Simulation summary

* dilithium cyanamide (space group Fdd2): r2SCAN+rVV10 density 1.78 g/cm³, energy above competing phases 44 meV/atom, cohesive energy 4.84 eV/atom [observed: Li2CN2 (tetragonal, I4/mmm): density 1.51 g/cm³]
* Co6PdPt (space group Fm-3m): DFT-r2SCAN density 11.23 g/cm³, energy above competing phases 43 meV/atom, cohesive energy 4.79 eV/atom, states at Fermi level 0.67 per eV per atom
* Mn3Cu3As2N (space group P-62m): DFT-r2SCAN density 6.88 g/cm³, cohesive energy 3.59 eV/atom, states at Fermi level 0.21 per eV per atom
* HfOsIrSn (space group F-43m): DFT-PBE density 16.22 g/cm³, cohesive energy 6.62 eV/atom, states at Fermi level 0.80 per eV per atom
* Ca2MgF6 (space group Immm): r2SCAN+rVV10 density 3.34 g/cm³, energy above competing phases 86 meV/atom, cohesive energy 5.34 eV/atom
* Ca2FeP2 (space group Ibam): DFT-PBE density 3.09 g/cm³, energy above competing phases 126 meV/atom, cohesive energy 4.02 eV/atom, states at Fermi level 0.26 per eV per atom
* PbGeS3 (space group P21/c): r2SCAN+rVV10 density 5.02 g/cm³, energy above competing phases -14 meV/atom, cohesive energy 3.82 eV/atom [observed: density 5.05 g/cm³ (monoclinic)]
* cesium cadmium tribromide (space group P6_3/mmc): r2SCAN+rVV10 density 4.79 g/cm³, energy above competing phases -19 meV/atom, cohesive energy 2.81 eV/atom [observed: density 4.77 g/cm³ (hexagonal)]
* Mn3B10 (space group C2/m): DFT-r2SCAN density 4.72 g/cm³, energy above competing phases 30 meV/atom, cohesive energy 5.74 eV/atom, states at Fermi level 0.09 per eV per atom
* Re4BC (space group P-6m2): DFT-r2SCAN density 18.11 g/cm³, energy above competing phases 7 meV/atom, cohesive energy 7.50 eV/atom, states at Fermi level 0.30 per eV per atom
* C2O2N2S2 (space group C2/c): r2SCAN+D4 density 2.17 g/cm³, energy above competing phases 365 meV/atom
* HfIrSn (space group F-43m): DFT-PBEsol density 13.01 g/cm³, states at Fermi level 1.32 per eV per atom
* Ca2Cr2O5 (space group Ima2): r2SCAN+U density 3.98 g/cm³
* AgAlAsCl7 (space group P6_3mc): r2SCAN+D4 density 2.70 g/cm³, energy above competing phases 38 meV/atom
* Na2MgIn2S5 (space group R3m): DFT-r2SCAN density 3.71 g/cm³, energy above competing phases 30 meV/atom, cohesive energy 3.53 eV/atom
* FeVF4 (space group P2_1/c): r2SCAN+U density 4.08 g/cm³, energy above competing phases 1 meV/atom
* AgRuF4 (space group P2_1/c): r2SCAN+rVV10 density 6.07 g/cm³, energy above competing phases 19 meV/atom, cohesive energy 3.88 eV/atom
* KFeSi2O6 (space group P1): r2SCAN+U density 2.67 g/cm³ [observed: KFeSi2O6 (Fe-leucite (tetragonal), I41/a): density 2.695 g/cm³ (298 K)]
* Cs4K2(O2)3 (space group Immm): DFT-r2SCAN density 4.11 g/cm³, cohesive energy 2.93 eV/atom
* Al7O3N5 (space group R3m): DFT-r2SCAN density 3.41 g/cm³, energy above competing phases 83 meV/atom, cohesive energy 5.95 eV/atom [observed: Al7O3N5 (21R, R-3m): density 3.31 g/cm³ (calculated from lattice parameters)]
* FrAgAt2 (space group P4/nmm): DFT-r2SCAN density 6.56 g/cm³, energy above competing phases 11 meV/atom
* Sr2Ca3Al3 (space group I4cm): DFT-r2SCAN density 2.30 g/cm³, energy above competing phases 40 meV/atom, cohesive energy 2.75 eV/atom, states at Fermi level 0.63 per eV per atom
* Ti2SbTe2 (space group R-3m): DFT-PBE density 6.04 g/cm³, energy above competing phases 91 meV/atom, cohesive energy 4.17 eV/atom, states at Fermi level 0.63 per eV per atom
* BaScO2F (space group P4/mmm): DFT-r2SCAN density 5.37 g/cm³, cohesive energy 6.24 eV/atom